DFT results

I6 Pb1 Sr1 Tl2 (C2/m, monoclinic) (-1.5% biaxial strain in the (001) plane) was studied in PBEsol, where its electron effective mass m* equals 0.31 m₀.

When PbF2 (Fm-3m) is measured, the band gap is 5.0 eV (CaF2 type, approximate). lead fluoride (Fm$\bar{3}$m, cubic) was studied in HSE06@PBE, where its calculated energy band gap equals 5.7 eV.